First-principles data

amorphous oxide of In and Ga in the atomic ratio 1:1, O atom (of those within 4 Å) whose 1s level changes most at an O vacancy (charge 0) / LAK with a full core hole on r²SCAN geometries (remark: such values missed their lab check; a learned potential made the glass; some sites may ionize in a larger cell; some sites aren't minima in HSE06; some sites include a lasting rearrangement of the glass) / spectral centre of mass of the O K-edge absorption (528 to 548 eV, 1 eV smearing, calibrated using the measured peak of ZnO, maximum among 32 sites) 539.23 eV / 1σ spread of the O K-edge absorption centroid over 32 sites 0.30 eV / center of gravity of the O K-edge absorption from 528 to 548 eV (mean of the 5 sites coordinated to 3 Ga, 1 eV broadening, energy scale calibrated to the measured ZnO peak) 538.53 eV / mean O K-edge absorption centroid energy of the 11 O atoms bonded to 2 In and 1 Ga (window 528–548 eV, broadening 1 eV, energy scale calibrated to the measured peak of ZnO) 538.39 eV / mean O K-edge absorption centroid energy of the 3 O atoms bonded to 2 In and 2 Ga (window 528–548 eV, broadening 1 eV, energy scale calibrated to the measured peak of ZnO) 538.38 eV / center of gravity of the O K-edge absorption from 528 to 548 eV (mean of the 3 sites coordinated to 3 In, 1 eV broadening, energy scale calibrated to the measured ZnO peak) 538.49 eV
cubic Y$_2$O$_3$ (#206), pair made of aluminum at the yttrium position and the hydrogen interstitial, charge +2, spin 1/2, on the Y site with 6 O at a mean 2.28 Å, about C1 symmetry, nucleus: H with 1 O at 0.98 Å and 2 Y at 2.74 Å, part of the defect, 3.6 Å from the atom with the most spin / r²SCAN on HSE06 geometries / ¹H Fermi contact coupling -0.39 MHz / ¹H anisotropic hyperfine constant b (A∥ = a + 2b) 1.39 MHz / Voronoi spin population of the atom 0.000 electrons
amorphous oxide of Ga and Zn in the atomic ratio 1:1, O atom (bonded to 2 Ga and 1 Zn; 3.02 Å from the defect) at an O vacancy holding one H (charge +1; as H on metal; the missing O was bonded to 2 Ga and 1 Zn; nearest metals Ga at 1.8 Å, Zn at 2.1 Å, Ga at 2.8 Å, Zn at 2.9 Å and Ga at 3.2 Å) / r²SCAN (remark: such values missed their lab check; a learned potential made the glass) / ¹⁷O C_Q 5.78 MHz / EFG asymmetry parameter η 0.38
CH$_3$O adsorbed on the Ir(111) surface precovered with 2.9 × 10^14 CH$_2$CHCH$_2$/cm², surface cell area 1.03 nm² / optB88-vdW//rev-vdW-DF2 (remark: the same calculation in rev-vdW-DF2 missed its lab check on clean surfaces) / formation energy referenced to gas-phase CH$_4$, H$_2$O and H$_2$ 1.04 eV / change in adsorption energy relative to the clean surface (positive = weaker binding) -0.03 eV
the reactant complex of the gas-phase ligand exchange Ni(tmeda)Cl2 + Al(CH3)3 → Ni(tmeda)(CH3)Cl + Al(CH3)2Cl, triplet; tmeda: tetramethylethylenediamine / ωB97X-V / Al–Cl distance (bond formed in the reaction) 2.45 Å / Al–Cl Mayer BO (bond made in the reaction) 0.40
the gas-phase ligand exchange BCl(CH2CH3)2 + Zn(C2H5)2 → B(CH2CH3)3 + Zn(C2H5)Cl / r²SCAN-D4//ωB97X-D3(BJ) (remark: not checked against measurements) / H(products) − H(reactants) at 298 K -71.6 kJ mol⁻¹
Ru (P63/mmc), randomly placed Mo atoms on Ru sites, 12.0 per 100 lattice sites, atoms at rest, averaged over directions / r²SCAN + Kubo-Greenwood on PBEsol geometries / ρ$_0$ 15.0 μΩ·cm / ρ$_{res}$/c (c = defect concentration) 1.3 μΩ cm per % of sites
2×1-reconstructed Si(100) slab with both atoms of every dimer singly Cl-terminated, Ti atom (in C4H12O4Ti; bonded to 4 O, and to Cl of the surface) of reacted Ti(OMe)4 (turned into C4H12ClO4Ti (with Cl from the slab, on Si)), areal coverage of 0.85 per square nanometer / r²SCAN ΔSCF on r²SCAN+rVV10 geometries (remark: its lab check passed, but had no case like this; its calibration, in a metal, may not carry over; other products may be lower; less sure, as electrons probably drifted into a level that the hole pulls down; less sure for a transition metal in a compound) / E$_B$(Ti 2p3/2) (adsorbate-free surface E$_{vac}$ = 0, calibrated to one experimental line) 462.75 eV
product complex of the gas-phase abstraction Co(tmeda)Cl2 + OH → Co(CH3N(CH2)CH2CH2N(CH3)CH3)Cl2 + H2O, triplet; tmeda: tetramethylethylenediamine / PBE0-D3(BJ)//ωB97X-D3(BJ) (remark: not checked against measurements; spin-contaminated) / relative enthalpy ΔH at 298 K (isolated reactants taken as zero) -176.0 kJ mol⁻¹
the reaction RhF6* → RhF5* + F* on Al/Rh-terminated RhAl(110) precovered with 15.8 Rh per nm², 1.01 nm² cell / rev-vdW-DF2 (remark: this method missed its lab check on clean surfaces' barriers; the surface itself rearranges) / transition-state energy referenced to the vapor-phase reactant -3.92 eV
reactant complex of the gas-phase silylation Cu(iPr-amd) + SiH2Cl2 → Cu(SiHCl2) + HiPr-amd, singlet; HiPr-amd: N,N'-diisopropylacetamidine, iPr-amd: N,N'-diisopropylacetamidinate / ωB97X-D3(BJ) / H–N distance (bond formed in the reaction) 3.23 Å / H–N Mayer BO (bond made in the reaction) 0.00
wurtzite GaN, pair made of phosphorus at the nitrogen position and the fluorine interstitial, charge -1, Cs symmetry, local vibrational mode: the 4th highest of 9, mostly of atoms other than the defect's F, in a phonon gap / r²SCAN (remark: its lab check passed, but had no case like this; the structure may be metastable in r2SCAN) / harmonic ¹⁴N → ¹⁵N isotope shift for an N atom 2.40 Å from the defect F atom -12.2 1/cm
an extra Sn atom in amorphous HfO2, Fermi level at mid-gap / HSE06 on r²SCAN geometries (remark: not checked against measurements; a learned potential made the glass) / most stable charge state 2 e
GaAl3P4 (P-43m), Zr on Ga's site, an ordered alloy / r²SCAN with HSE06 band edges + a polaron self-interaction correction (remark: such peaks were too low in GaN; this method missed its lab check on levels) / peak photon energy emitted if hole capture by the 0 charge state is radiative 1.51 eV
fluorinated (-111) surface of monoclinic ZrO$_2$ with 18.0 F atoms per nm², reaction ZrBr4* → Zr vacancy + ZrBr4(g) at a top Zr atom (originally bonded to 6 F; already out on the surface, 6.4 Å from its lattice site), rebuilt surface, 1.33 nm² simulation cell / RPBE//r²SCAN+rVV10 (remark: not checked against measurements; a state may be metastable; the surface has many rebuilt forms, and lower ones may exist; the surface is metastable, as it has a lower form) / etch product desorption energy 0.41 eV
amorphous Ga-Zn oxide (Ga:Zn = 5:1), O atom (bonded to 2 Ga and 2 Zn; to 2 Ga and 1 Zn without the defect; 3.51 Å from the defect) at an O vacancy holding one H (charge +1; as H on metal; the missing O was bonded to 3 Ga; nearest metals Ga at 1.8 Å, Ga at 1.8 Å, Ga at 2.0 Å, Zn at 2.9 Å and Ga at 3.0 Å) / r²SCAN (remark: not checked against measurements; a learned potential made the glass; without the cell's charged background, about 0.2 eV higher per unit of positive charge; with the core hole its sign may differ) / initial-state contribution to the O 1s binding energy shift from the average over O atoms in the defect-free film -0.67 eV / O 1s binding energy shift without final-state effects, relative to the same atom in the absence of the defect -0.04 eV